| crystal | system | functional | remark | result |
|---|---|---|---|---|
| wurtzite-type AlN with zinc substituted on 8.33% and silicon on 8.33% of the cation sites | (0001) film, biaxial strain ε = -1%, one quasi-random cation arrangement in an Al₄₀Zn₄Si₄N₄₈ cell | r²SCAN+rVV10 | not checked against measurements | static relative permittivity ε_r normal to c at constant strain 7.96; ε_zz (static, z ∥ c) at constant strain 9.36 |
| bare Mo(110) | tricarbonyl(cycloheptatriene)molybdenum adsorbed on a full inhibitor layer of trimethoxy(propyl)silane (bound by Si(nPr)(OMe)3 → SiC5H13O2* + CH2O* + ½ H2; 2.0 per nm²), 1.54 nm² cell | transition-state theory on rev-vdW-DF2//r²SCAN+rVV10 | not checked against measurements; it binds more strongly between the inhibitors; with estimated vibrations | k_B T² d ln k_des/dT for molecular desorption at 250 °C 0.54 eV; decadic logarithm of the molecular desorption rate constant in s⁻¹ at 150 °C 11.4; decadic logarithm of the molecular desorption rate constant in s⁻¹ at 250 °C 12.7 |